1. Ir(111), with a quarter layer of O in fcc hollows (2×2), O atom (bonded to C and Al, and to Ir of the surface) of intact adsorbed AlMe2(OiPr), coverage 0.98 per nm²: r2SCAN ΔSCF on r2SCAN+rVV10 geometries (remark: its lab check passed, but had no case like this; at best metastable, as a reacted form is lower) core-level O 1s binding energy (from the Fermi level, calibrated to one measured line) 530.55 eV
2. an isolated pair of neutral Na and Se atoms, lowest electronic state found, head-on collision, by centre-of-mass energy: scalar-relativistic PBE0 (remark: not checked against measurements) distance of closest approach (at 1000 eV) 0.4538 Å, distance of closest approach (at 3000 eV) 0.2991 Å
3. amorphous oxide of Ga and Zn in the atomic ratio 2:1, O atom (bonded to 2 Ga and 1 Zn; 3.13 Å from the defect) at an O vacancy holding one H (charge +1; as H on metal; the missing O was bonded to 2 Ga and 1 Zn; nearest metals Ga at 1.8 Å, Zn at 2.2 Å, Ga at 2.8 Å, Ga at 3.1 Å and Ga at 3.3 Å): r2SCAN (remark: such values missed their lab check; a learned potential made the glass) quadrupole coupling C_Q of ¹⁷O 4.66 MHz, field-gradient asymmetry η 0.08
4. gaseous BrNO, name: nitrosyl bromide: ωB97M-V//ωB97X-D3(BJ) (remark: not checked against measurements; spin-contaminated; not a one-electron transition, so may not be a spectrum's first strong band) anion vertical detachment energy (the anion is in loosely held pieces) 3.17 eV
5. isolated Zn⁰–Sr⁰ atom pair, lowest state identified, spin-unrestricted SCF: scalar-relativistic r2SCAN net number of unpaired spins (0.6 Å apart) 4, net number of unpaired spins (0.7 Å apart) 2, net number of unpaired spins (0.8 Å apart) 2, net number of unpaired spins (0.9 Å apart) 2, net number of unpaired spins (1 Å apart) 2, net number of unpaired spins (1.1 Å apart) 2
6. N on O's site with added H near the interface of amorphous SiO₂ on amorphous InGaZnO₄ (model 2), 1.8 Å into the a-SiO₂ from interface 1: HSE06 (remark: one site in one model; the passivant doesn't stay bonded at the defect; not checked against measurements) binding energy (positive if bound) relative to a free H atom (charge +2 before and after) 4.25 eV, binding energy (positive if bound) relative to a free H atom (charge +1 before and after) 4.10 eV, binding energy (positive if bound) relative to a free H atom (Fermi level at the VBM of amorphous InGaZnO4) 4.87 eV
7. Ti in hcp Ru at the symmetric tilt grain boundary with boundary plane (112̄1) and rotation axis [11̄00], replacing the least crowded ruthenium atom, one solute atom for every 0.84 nm²: r2SCAN (remark: this method missed its lab check) segregation energy from a substitutional site in bulk Ru (negative if bound) -0.43 eV
8. bare TiN(100), MoO2Br2 adsorbed on a full inhibitor layer of acetylacetone (enol) (bound by Hacac → C5H7O2* + ½ H2; 3.4 per nm²), less one molecule per cell,, 1.78 nm² cell: rev-vdW-DF2//r2SCAN+rVV10 (remark: not checked against measurements; the adsorbed precursor is ionized, so this holds only at about one per cell) molecular adsorption energy (negative if bound) -0.87 eV
9. rutile TiO2 with 2 Mg for Ti and 4 Ta for Ti in 12 formula units, lowest arrangement found, stress-free, space group Cmmm, the ideal rutile cell's axes a ≤ b, single domain at 0 K and fixed strain: r2SCAN+rVV10 with PBEsol's Born charges and ε∞ (remark: this method missed its lab check; undoped rutile TiO2 comes out much too soft) lowest principal static permittivity 101, middle principal static permittivity 104, highest principal static permittivity 145
10. amorphous HfO₂ with 6.7×10¹⁴ OH/cm², reaction [C4H4N]* + HfCl4 → Cl* + [C4H4N]HfCl3 at a full inhibitor layer of pyrrole (bound by pyrrole + OH* → C4H4N* + H2O; 3.3 per nm²), less one molecule per cell,, surface cell area 1.19 nm², p = 10 Pa: transition-state theory on optB88-vdW//r2SCAN+rVV10 (remark: not checked against measurements; from a constrained structure, not a true saddle; in the adsorbed product the ligand only bridges to the surface; one patch of a glass that a learned potential made; the products lie above the transition state; with estimated vibrations) log10 of the reverse rate constant in s⁻¹ (250 °C) 10.8
11. isolated Al⁰–Ga⁰ atom pair, lowest electronic state found, relative to the separated-atom limit: scalar-relativistic Hartree-Fock (remark: not checked against measurements) interaction energy (1.1 Å apart) 43.23 eV, interaction energy (1.2 Å apart) 29.87 eV, interaction energy (1.3 Å apart) 20.95 eV, interaction energy (1.4 Å apart) 14.72 eV, interaction energy (1.5 Å apart) 10.22 eV, interaction energy (1.6 Å apart) 6.919 eV
12. gas-phase dissociative electron attachment e⁻ + InMe2(dmp) → InMe2 + dmp⁻, dmp: 3-dimethylaminopropyl: PBE0-D3(BJ)//ωB97X-D3(BJ) (remark: not checked against measurements) thermochemical threshold energy at 0 K 3.20 eV
13. rutile GeO2 in P42/mnm, F migration by the vacancy mechanism, path: the lowest for long-range travel, on O's site, paired with a vacancy of O, charge +1: DD-r2SCAN (remark: a rival form or path lies close; not checked against measurements) lowest principal value of the saddle's elastic dipole less the ground state's orientation average (positive if it expands the crystal) 13.0 eV, middle principal value of the saddle's elastic dipole less the ground state's orientation average (positive if it expands the crystal) 14.2 eV, highest principal value of the saddle's elastic dipole less the ground state's orientation average (positive if it expands the crystal) 37.4 eV
14. surface reaction SiClN(C(CH₃)(NCH₃))(CH₃)(ads) → SiN(C(CH₃)(NCH₃))(CH₃)(ads) + Cl(ads) on IrSi(011) with Si termination (lattice parameters b < a < c): optB88-vdW//rev-vdW-DF2 (remark: the same calculation in rev-vdW-DF2 missed its lab check; the saddle has no imaginary mode on a rigid slab) activation barrier from the adsorbed reactant 0.58 eV
15. aqueous species BF₄⁻, tetrahedral coordination, spin singlet: ωB97M-V/SMD//B3LYP-D4 with 12 explicit outer waters total intrinsic atomic orbital charge on the outer waters -0.12 e
16. amorphous InGaZnO₄ quenched at 270 K/ps, Ga atom (with a share of the trapped electrons; neighbours O at 1.84, 1.88 and 1.97 Å; nearest metal Zn at 2.52 Å; 1.47 Å from the defect) at an O vacancy (charge 0; the missing O was bonded to 1 Ga and 2 Zn; nearest metals Ga at 1.5 Å, Zn at 1.7 Å, Zn at 1.9 Å, Ga at 2.7 Å and Ga at 2.7 Å): HSE06 ΔSCF on r2SCAN geometries (remark: not checked against measurements; a learned potential made the glass; includes a lasting rearrangement of the glass) core-level Ga 2p binding-energy shift (relative to its element's mean in the defect-free film) -0.21 eV
17. gas-phase reaction MoOBr3 + SiH4 → Mo(O)HBr2 + SiH3Br: PBE0-D3(BJ) (remark: not checked against measurements) reaction enthalpy at 298 K 20.1 kJ/mol, reaction entropy at 298 K and 1 bar 18 J/(mol K)
18. gaseous ZnCl(iPr-amd)⁻, doublet, anion of: chloro(N,N'-diisopropylacetamidinato)zinc: ωB97X-D3(BJ) zero-point energy 6.661 eV
19. isolated Ca⁰–In⁰ atom pair, b = 0 trajectory on the lowest electronic state found, as a function of relative translational energy: scalar-relativistic r2SCAN (remark: not checked against measurements) distance of closest approach (at 1000 eV) 0.600 Å, distance of closest approach (at 3000 eV) 0.4081 Å
20. rutile (TiO₂), Ag_Ti: DD-RSH-CAM distance from the Ag atom to its nearest neighbour, O (charge +1) 1.97 Å, displacement of the Ag atom from the lattice site (charge +1) 0.00 Å, distance from the Ag atom to its nearest neighbour, O (charge 0) 2.00 Å, displacement of the Ag atom from the lattice site (charge 0) 0.00 Å, distance from the Ag atom to its nearest neighbour, O (charge -1) 2.10 Å, displacement of the Ag atom from the lattice site (charge -1) 0.00 Å
21. methylated amorphous SiO₂ with 2.8 × 10¹⁴ Si-CH₃/cm² and 1.4 × 10¹⁴ OH/cm² (SiOCH model), reaction O-H* + HfI4 → O-HfI3* + HI, surface cell area 1.45 nm², p = 10 Pa: transition-state theory on rev-vdW-DF2//r2SCAN+rVV10 (remark: not checked against measurements; one patch of a glass that a learned potential made; the slab may have a lower form) Arrhenius activation energy of desorption of the gaseous product (250 °C) 0.25 eV, log10 of the rate constant of desorption of the gaseous product in s⁻¹ (250 °C) 11.4
22. reaction Ir(cyclo[C(CHCH3)CHCHCHCH])(cod)* → Ir(cod)* + cyclo[C(CHCH3)CHCHCHCH]* on Al/Ir-terminated IrAl(110), cod: 1,5-cyclooctadiene: optB88-vdW//rev-vdW-DF2 (remark: the same calculation in rev-vdW-DF2 missed its lab check) activation barrier from the adsorbed reactant 0.08 eV
23. O vacancy near the nitrided SiO₂/4H-SiC interface (polar faces), nitrided SiO₂/4H-SiC(0001) interface 1 (Si face), 3.9 Å into the a-SiO₂, site coordinated by 2 Si: HSE06 (remark: one site in one model) net spin moment (charge state -1) 1 μB, shortest distance across the vacancy, Si-Si (charge state -1) 2.73 Å, largest Hirshfeld spin of one atom, on Si (charge state -1) 0.39 μB
24. β-Si₃N₄ in P6₃/m, hexagonal, Si_N, ground-state configuration in each charge state: r2SCAN (remark: not checked against measurements) relaxation volume (charge -1, Fermi level at the valence band top) 12.2 Å³, relaxation volume (charge -1, Fermi level at the conduction band bottom) 9.9 Å³, slope of the formation energy with tensile biaxial strain in the (001) plane (charge -1, Fermi level at the valence band top) -260 meV/%, slope of the formation energy with tensile strain under uniaxial stress along [100] (charge -1, Fermi level at the valence band top, minimum over orientations) -224 meV/%, slope of the formation energy with tensile strain under uniaxial stress along [100] (charge -1, Fermi level at the valence band top, maximum over orientations) 111 meV/%
25. gas-phase reaction TaCl5(C2H4) → TaCl5 + C2H4: PBE0-D3(BJ) (remark: not checked against measurements) bond dissociation enthalpy at 298 K 27.0 kJ/mol, reaction entropy at 298 K and 1 bar 144 J/(mol K)
26. clean NiSi(010) (Pnma setting, b the shortest axis), S atom (bonded to H and C, and to Ni of the surface) of intact adsorbed EtSH, at a coverage of 0.89/nm²: r2SCAN on r2SCAN+rVV10 geometries (remark: the thin slab distorts; the surface is metastable, as it has a lower form; at best metastable, as a reacted form is lower) Bader charge of S (ground state) 0.03 e, Bader charge of S (with the core hole, counting its charge) -0.11 e, adsorbate's gain of Bader electrons with the core hole (which overstates the charge transfer) 0.56
27. amorphous oxide of Ga and Zn in the atomic ratio 5:1, O atom (bonded to 3 Ga; 3.26 Å from the defect) at an O vacancy holding two H (charge 0; as two H on metals; the missing O was bonded to 2 Ga and 2 Zn; nearest metals Zn at 1.8 Å, Ga at 2.0 Å, Ga at 2.1 Å, Zn at 2.3 Å and Ga at 3.3 Å): r2SCAN (remark: not checked against measurements; a learned potential made the glass; with the core hole its sign may differ) initial-state O 1s binding-energy shift (relative to its element's mean in the defect-free film) -0.34 eV, initial-state O 1s binding-energy shift (relative to the same atom without the defect) 0.13 eV
28. GeSi₃ in P4̄m2, tetragonal, Ga_Si, ordered alloy, Wyckoff position 2g with 2 Si and 2 Ge neighbors at an average distance of 2.38 Å, chemical potentials of the pure elements: r2SCAN with HSE06 band edges (remark: not checked against measurements) formation energy with Fermi level in mid gap 0.34 eV, most stable charge with Fermi level in mid gap -1 e
29. Zr(NH₂)₄(g) dissociating to Zr(NH₂)₃(g) and NH₂(g): PBE0-D3(BJ)//ωB97X-D3(BJ) (remark: not checked against measurements) bond dissociation energy at 0 K 4.10 eV
30. gas-phase ion-pair formation e⁻ + Mg(iPr-amd)2 → Mg(iPr-amd)⁺ + iPr-amd⁻ + e⁻, iPr-amd: N,N'-diisopropylacetamidinato: r2SCAN-D4//ωB97X-D3(BJ) (remark: not checked against measurements) thermochemical threshold energy at 0 K 8.31 eV
31. amorphous Al₂O₃ with 7.2×10¹⁴ OH/cm², acetylacetone (enol) adsorbed, 1.11 nm² of surface per supercell: ωB97M-V//r2SCAN+rVV10 (remark: not checked against measurements; one patch of a glass that a learned potential made; the slab has a lower form) molecular adsorption energy (negative if bound) -1.50 eV
32. bare Si(100) slab with p(2×2) dimer buckling, In atom (bonded to 3 C, and to Si of the surface) of intact adsorbed InMe3, at a coverage of 0.85/nm²: PBEsol ΔSCF on r2SCAN+rVV10 geometries (remark: not checked against measurements; at best metastable, as a reacted form is lower) core-level In 3d5/2 binding-energy shift (relative to In bonded to 3 C in gaseous InMe3) -2.74 eV